{"formula": "AuGaHfO3", "sg": "C2/c", "xc": "r²SCAN", "mass density [g/cm^3]": 10.17, "decomposition energy (negative if stable) [meV/atom]": 93, "atomisation energy per atom [eV/atom]": 5.94}
{"formula": "Ru6Si", "sg": "Cmcm", "xc": "r²SCAN", "enthalpy of formation [eV/atom]": -0.2}
{"formula": "Ag3AlP2", "sg": "P63/mmc", "xc": "r²SCAN+rVV10", "enthalpy of formation [eV/atom]": 0.1}
{"formula": "LiMgGaAlPbBi", "sg": "P4/mmm", "xc": "r²SCAN", "mass density [g/cm^3]": 6.40, "decomposition energy (negative if stable) [meV/atom]": 158, "atomisation energy per atom [eV/atom]": 2.58, "DOS at E_F [per eV per atom]": 0.36}